Simulation summary

| Compound | System | Theory | Remark | E_⊥ in the film (normal to the film plane, negative if opposing P) [MV/cm] |
|---|---|---|---|---|
| ferroelectric o-phase (Pca21) Hf0.5Zr0.5O2 (001) layer between two grounded W (110) contacts | 8 cation planes thick, ordered alloy, bcc W strained to fit the film, abrupt single-domain model, polarization counted from cubic fluorite, with 1/2 O added and 1/2 H added for each outermost cation at its top interface, polarized toward the top interface | RPBE on r2SCAN+rVV10 geometries | not checked against measurements | 1.0 |
| a shorted capacitor of polar (Pca21) Hf0.5Zr0.5O2 (001) between Mo(110) electrodes | 8 cation planes thick, ordered alloy, bcc Mo strained to fit the film, abrupt single-domain model, polarization counted from cubic fluorite, with Mg in place of all the outermost cations and 1 O removed for each outermost cation at its top interface, polarized toward the top interface | RPBE on r2SCAN+rVV10 geometries | not checked against measurements; the film became distorted at an interface | 4.0 |
| capacitor at V = 0 (film: wurtzite Al0.67Sc0.33N (0001), both electrodes: TiN (111) with Ti termination) | 8 cation planes, ordered zigzag-chain alloy, strained rock-salt TiN (film lattice), abrupt monodomain, W replacing the metal of the top electrode's first plane, P away from the top interface | LDA on r2SCAN+rVV10 geometries | not checked against measurements; the electrode is strained by up to 5.6%; an electrode reconstructed | 4.9 |
| orthorhombic (Pca2_1) Hf0.5Zr0.5O2(001) ferroelectric capacitor with Ti-terminated TiN(111) electrodes at zero bias | 8 cation layers thick, ordered alloy, rock-salt TiN strained to match the film, abrupt interfaces, single domain, polarization referenced to cubic fluorite, 1/6 extra O per outermost cation at the top interface, polarization pointing toward that interface | RPBE on r2SCAN+rVV10 geometries | not checked against measurements; sensitive to spin | -1.1 |